HgVO3 (P-1) was studied in HSE06, where its computed smallest direct gap equals 3.04 eV.
Within r2SCAN, Cs3Au3Sb2 (R-3m, no. 166) is found to have a volumetric mass density of 6.80 g/cm3, a decomposition energy (negative if stable) of -40 meV/atom and an E_coh of 2.76 eV atom⁻¹.
CoO(OH) (R3m, no. 160) was studied in PBEsol, where its volumetric mass density equals 5.05 g/cm3. As measured, CoO(OH) (R-3m) has a density of 4.6 g/cm³.
Within PBE, RbVCl3 (P63/mmc, no. 194) is found to have a volumetric mass density of 3.02 g/cm3, a decomposition energy (negative if stable) of -48 meV/atom and an E_coh of 3.68 eV atom⁻¹.
Mn5SiC2 (Cmcm) was studied in r2SCAN, where its max. atomic moment equals 2.62 Bohr magnetons, its magnetic polarization J equals 1.70 T, its magnitude of the spin polarization at the Fermi level equals 24 % and its energy change from FM to the most stable non-FM ordering equals 34.7 meV per magnetic atom.
PdAl (P213) was studied in the RPA on formation and cohesion (on PBEsol's orbitals), where its RPA cohesive energy equals 4.31 eV atom⁻¹ and its RPA-calculated E_form equals -0.94 eV atom⁻¹. When PdAl (phase not stated) is measured, the formation enthalpy is -180 kJ/mol.
Within PBE, CaCu5-type LaCo5 (P6/mmm) is found to have a volumetric mass density of 8.25 g/cm3, a decomposition energy (negative if stable) of 41 meV/atom, an E_coh of 4.90 eV atom⁻¹ and a total density of states (TDOS) at E_F of 1.77 per eV per atom. In the lab, LaCo5 (P6/mmm) shows a density of 8.03 g/cm³ (X-ray density).
CsMnNbO4 (I-4, no. 82) was studied in r2SCAN+U, where its magnetic moment per atom equals 0.0 μB per atom.
Within r2SCAN, Sm2ZrS5 (Pnma, no. 62) is found to have an atomic volume of 21 Å³ per atom.
Ti2TaCo6Ge3 (I4/mmm, no. 139) was studied in r2SCAN, where its max. atomic moment equals 1.28 Bohr magnetons, its magnetic polarization J equals 0.54 T, its magnitude of the spin polarization at the Fermi level equals 100 % and its energy change from FM to the most stable non-FM ordering equals 104 meV per magnetic atom.
LaAuGe (P63mc, no. 186) was studied in r2SCAN, where its shear modulus G equals 43 GPa and its elastic modulus equals 111 GPa.
RbMn2AlO6 (R-3, no. 148) was studied in r2SCAN+rVV10 (remark: the magnetic order is undecided), where its magnetic moment per atom equals 0.6 μB per atom.